1. GeSe2 with an amorphous structure, reaction Se-Se + H2 → Se-H + H-Se of one molecule with one Se-Se bond, at one 2.34 Å bond picked as typical, with the attacked Se bonded to 1 Se and 1 Ge, and the leaving Se to 1 Se and 1 Ge at an angle of 102° to the bond, with the molecule beside it, before it reacts: r²SCAN+rVV10 (remark: a learned potential made the glass) net charge on the attacked Se by Bader partitioning -0.24 e, net atomic charge of the leaving Se from Bader analysis -0.21 e, Bader charge of the molecule's attacking hydrogen -0.02 e, Bader effective charge of the H atom that undergoes transfer -0.02 e
2. the gas-phase protolysis SiF3I + HI → SiF2I2 + HF: ωB97X-D3(BJ) change in entropy from reactants to products at 298 K and 1 bar 1.1 J/(mol K), zero-point vibrational energy contribution to the heat of reaction 4.6 kJ mol⁻¹